1. Ba₄Ag₂Ga (R3̄m), Cd-for-Ag substitution, 1-in-8 replacement: LDA (remark: doubtful: it includes the strain energy of another functional's geometry) substitution energy -0.2 eV
2. Sc₄Pd₂NiZn (R3̄m), Cd-for-Zn substitution, 1-in-4 replacement: LDA (remark: doubtful: it includes the strain energy of another functional's geometry) substitution energy 0.3 eV